First-principles data

Within DFT-LDA, the (10-10) surface plane of rhombohedral AuBi2Sb (R-3m) (3.7 Å slab) (remark: doubtful) is found to have a density of states within about 0.2 eV of the Fermi level of 0.430 states/eV per atom. Within GGA-PBEsol, the (110) surface of Y3Cu2Al (P4/mmm) (7.3 Å film) is found to have a density of states within about 0.2 eV of the Fermi level of 0.966 states/eV per atom. Within HSE, a (101) film of CoAu5 (about 11 Å thick ({331} on the underlying cubic axes), with Ni for the outermost Au) is found to have a density of states within about 0.2 eV of the Fermi level of 0.282 states/eV per atom, a spin polarisation near the Fermi level of -11.42 % and a largest spin moment on one atom of 2.378 μB. The (1 0 0) surface plane of monoclinic FrAgF5 (C2/m) (13.3 Å slab) was studied in HSE, where its density of states within about 0.2 eV of the Fermi level equals 0.060 states/eV per atom. Within HSE, the (101) surface of Ga2SnBi2 (I4/mmm) (3.7 Å film) (remark: doubtful) is found to have a density of states within about 0.2 eV of the Fermi level of 0.532 states/eV per atom. Within r²SCAN+SOC, orthorhombic ScZr2P (Cmcm) is found to have a density of states within about 0.2 eV of the Fermi level of 0.929 states/eV per atom. Within optB86b-vdW, the (11-20) surface plane of hexagonal RhAl3 (P63/mmc) (10.6 Å slab) is found to have a density of states within about 0.2 eV of the Fermi level of 0.299 states/eV per atom. Within HISS, the (110) surface of V9Mo2 (C2/m) (11.9 Å film) is found to have a density of states within about 0.2 eV of the Fermi level of 0.848 states/eV per atom.